Calculated properties

At the PBEsol level, ScAg₅ in No. 12 (ε_biax = +2% in the (010) plane) (remark: doubtful) shows a strain energy Es of 2.421 meV atom⁻¹. According to PET-OMat-S (machine-learned potential), Zr₅BSn₃ in No. 193 (-0.5% uniaxial strain parallel to [1-100]) has a strain energy Es of 0.319 meV atom⁻¹ and an applied uniaxial stress (σ > 0 for tension) of -0.968 GPa. At the r2SCAN level, BaGa₂B₂O₇ in No. 63 (ε_biax = -4.5% in the (001) plane) shows a strain energy Es of 38.01 meV atom⁻¹ and an average in-plane stress (σxx + σyy)/2 (tensile > 0) of -11.04 GPa. According to r2SCAN, ordered Hg₀.₄Zn₀.₆S in No. 160 (-3% uniaxial strain parallel to [1-100]) has a strain energy Es of 3.974 meV atom⁻¹ and an applied uniaxial stress (σ > 0 for tension) of -1.887 GPa. At the PET-MAD-S 1.6 (machine-learned potential) level, WZ aluminum arsenide (+2% [0001] uniaxial strain, lateral dimensions fixed) shows a strain energy Es of 4.016 meV atom⁻¹ and an applied uniaxial stress (σ > 0 for tension) of 2.802 GPa. According to MACE-MPA-0 (machine-learned potential), MnRu₄Pb₃ in No. 139 (ε_biax = -0.8% in the (001) plane) has a strain energy Es of 1.633 meV atom⁻¹ and an average in-plane stress (σxx + σyy)/2 (tensile > 0) of -1.894 GPa. At the r2SCAN level, Hf₄WN₄ in No. 87 ((100) plane strained biaxially by +3.6%, remaining dimensions unchanged) (remark: doubtful) shows a strain energy Es of 56.01 meV atom⁻¹. According to MACE-MPA-0 (machine-learned potential), PtNi₂In₄ in No. 166 (+3% uniaxial strain parallel to [0001]) has a strain energy Es of 2.646 meV atom⁻¹ and an applied uniaxial stress (σ > 0 for tension) of 1.412 GPa. At the SevenNet-0+D3(BJ) (machine-learned potential) level, LaSc₃O₆ in No. 44 (ε_biax = -0.5% in the (010) plane) shows a strain energy Es of 0.625 meV atom⁻¹ and an average in-plane stress (σxx + σyy)/2 (tensile > 0) of -1.607 GPa. According to rev-vdW-DF2, Sn2Te3 in R-3m (+3.6% biaxial strain in the (0001) plane, other dimensions held) (remark: doubtful) has a strain energy Es of 19.56 meV atom⁻¹. At the r2SCAN+D3(BJ) level, C₁₄H₁₈Ag₂Cl₄N₂ in No. 12 (ε_biax = +3% in the (001) plane) shows a strain energy Es of 1.539 meV atom⁻¹ and an average in-plane stress (σxx + σyy)/2 (tensile > 0) of 0.673 GPa. According to r2SCAN, HfPdSi in No. 62 (ε_biax = +3% in the (001) plane) has a strain energy Es of 27.46 meV atom⁻¹ and an average in-plane stress (σxx + σyy)/2 (tensile > 0) of 8.742 GPa. According to PBEsol, Ba₂Ag₄CuGe₃ in No. 115 (ε_biax = +1% in the (001) plane) has a strain energy Es of 1.199 meV atom⁻¹ and an average in-plane stress (σxx + σyy)/2 (tensile > 0) of 0.891 GPa. At the PBEsol level, ordered InAs₀.₈₇₅Sb₀.₁₂₅ in No. 146 (+3% [11-20] uniaxial strain, lateral dimensions fixed) shows a strain energy Es of 6.145 meV atom⁻¹ and an applied uniaxial stress (σ > 0 for tension) of 2.455 GPa. According to SevenNet-0+D3(BJ) (machine-learned potential), β-gallium(II) selenide (-0.5% uniaxial strain parallel to [0001]) has a strain energy Es of 0.082 meV atom⁻¹ and an applied uniaxial stress (σ > 0 for tension) of -0.213 GPa. At the PET-OMAD-S (machine-learned potential) level, HfGeSi₂O₈ in No. 143 (ε_biax = +1.6% in the (0001) plane) shows a strain energy Es of 1.266 meV atom⁻¹ and an average in-plane stress (σxx + σyy)/2 (tensile > 0) of 0.676 GPa. At the PET-OMat-S+D3(BJ) (machine-learned potential) level, alpha-bismuth triselenide (+1% [11-20] uniaxial strain, lateral dimensions fixed) shows a strain energy Es of 0.732 meV atom⁻¹ and an applied uniaxial stress (σ > 0 for tension) of 0.800 GPa. At the r2SCAN level, Lu₃ScSb₄ in No. 221 (+1.5% uniaxial strain parallel to [111]) (remark: doubtful) shows a strain energy Es of 0.262 meV atom⁻¹. At the MACE-MPA-0 (machine-learned potential) level, BaZrPbO₅ in No. 15 (ε_biax = +0.5% in the (100) plane) shows a strain energy Es of 0.478 meV atom⁻¹ and an average in-plane stress (σxx + σyy)/2 (tensile > 0) of 0.874 GPa. According to PET-OMAD-S (machine-learned potential), Mg₇S₂Se₂Te₃ in No. 160 (ε_biax = -0.75% in the (11-20) plane) has a strain energy Es of 0.627 meV atom⁻¹ and an average in-plane stress (σxx + σyy)/2 (tensile > 0) of -0.489 GPa. At the PBEsol level, Ta₃W₂Mo in No. 65 (ε_biax = +1% in the (100) plane) (remark: doubtful) shows a strain energy Es of 3.104 meV atom⁻¹. According to SevenNet-0 (machine-learned potential), ordered Sn₀.₄Si₀.₂Ge₀.₄ in No. 160 (ε_biax = +2.4% in the (0001) plane) has a strain energy Es of 5.892 meV atom⁻¹ and an average in-plane stress (σxx + σyy)/2 (tensile > 0) of 1.468 GPa. At the PET-OMAD-S+D3(BJ) (machine-learned potential) level, scandium thiophosphate (ScPS₄) in No. 2 (ε_biax = -0.75% in the (001) plane) shows a strain energy Es of 0.686 meV atom⁻¹ and an average in-plane stress (σxx + σyy)/2 (tensile > 0) of -0.738 GPa. According to PBEsol, silver dicyanamide (AgC₂N₃) in No. 62 (ε_biax = -3% in the (001) plane) has a strain energy Es of 2.097 meV atom⁻¹ and an average in-plane stress (σxx + σyy)/2 (tensile > 0) of -0.703 GPa. According to r2SCAN, In2Ga3Al3As8 in P3m1 (-1.6% biaxial strain in the (10-10) plane) has a strain energy Es of 5.937 meV atom⁻¹ and an average in-plane stress (σxx + σyy)/2 (tensile > 0) of -2.451 GPa. According to TM, antimony tritelluride (Sb₂Te₃) in No. 167 (+2% [1-100] uniaxial strain, lateral dimensions fixed) has a strain energy Es of 1.005 meV atom⁻¹ and an applied uniaxial stress (σ > 0 for tension) of 0.535 GPa. According to PET-OMat-S (machine-learned potential), VFe₂Al in No. 225 (ε_biax = -1% in the (001) plane) has a strain energy Es of 3.352 meV atom⁻¹ and an average in-plane stress (σxx + σyy)/2 (tensile > 0) of -4.671 GPa. At the PBEsol level, ordered Mg₀.₅Zn₀.₅S₀.₅Se₀.₅ in No. 6 (ε_biax = +0.8% in the (001) plane) shows a strain energy Es of 0.878 meV atom⁻¹ and an average in-plane stress (σxx + σyy)/2 (tensile > 0) of 0.857 GPa. At the PBEsol level, beryllium telluride (BeTe) in No. 216 ([110], [001] shear strain component = +6.75%) shows a strain energy Es of 15.95 meV atom⁻¹ and a σ_shear of 3.432 GPa. At the r2SCAN level, PbSn₂S₃ in No. 164 (-2.25% [1-100] uniaxial strain, lateral dimensions fixed) shows a strain energy Es of 4.197 meV atom⁻¹ and an applied uniaxial stress (σ > 0 for tension) of -2.344 GPa. According to CHGNet 0.3.0 (machine-learned potential), ordered Mg₀.₂₅Hg₀.₅Zn₀.₂₅Te in No. 115 (-1% uniaxial strain parallel to [001]) has a strain energy Es of 0.054 meV atom⁻¹ and an applied uniaxial stress (σ > 0 for tension) of -0.056 GPa. According to r2SCAN+D3(BJ)-ATM, C8H8O2Te2 in P-1 (-0.5% biaxial strain in the (001) plane) has a strain energy Es of 0.057 meV atom⁻¹ and an average in-plane stress (σxx + σyy)/2 (tensile > 0) of -0.128 GPa.